Formula	Symmetry	Functional	Theoretical density [g/cc]	Mean nearest-neighbour distance [Å]	a-axis length [Å]	Unit-cell parameter c [Å]	Average nearest-neighbor distance around Hf (CN = 6) [Å]
MgHfO3 (magnesium hafnate)	#148	hybrid DFT (HSE06)	7.325	2.028	5.289	14.08	2.084